Computed values

Task: estimate the r2SCAN shifted to the HSE06 gap result for rhombohedral YCd2SbO6 (R3, no. 146).
Answer: direct absorption edge (α = 1 μm⁻¹) 4.17 eV, calculated E_onset − E_g 0.67 eV, direct absorption edge (α = 10 μm⁻¹) 4.70 eV, coefficient of direct absorption for 589 nm light 0.00 per μm and maximum theoretical PV efficiency for a 0.5-micrometer-thick absorber (direct absorption only) 0.1 %